DFT results

[PBEsol ΔSCF on r²SCAN+rVV10 geometries] Si(100)-(2×1), with one F on each dimer atom, Sn atom (bonded to 4 N) of intact adsorbed Sn(NMe2)4, coverage 0.85 per nm² (remark: not checked against measurements; at best metastable, as a reacted form is lower; less sure, as electrons probably drifted into a level that the hole pulls down): Sn 3d5/2 core-level shift vs. Sn bonded to 4 N in gas-phase tetrakis(dimethylamido)tin = 1.26 eV
[PBEsol ΔSCF on r²SCAN+rVV10 geometries] bare (110) surface of rutile SnO2, surface Sn atom (bonded to 5 O, and to F of the adsorbate; 1.5 Å below the adsorbate-free surface's top heavy atom) beside reacted MoF6 (split into F5Mo (on O and Sn) and F (on Sn)), θ = 0.78 nm⁻² (remark: its lab check passed, but had no case like this; other products may be lower; less sure, as electrons probably drifted into a level that the hole pulls down): Sn 3d5/2 binding energy shift relative to the substrate peak = 0.61 eV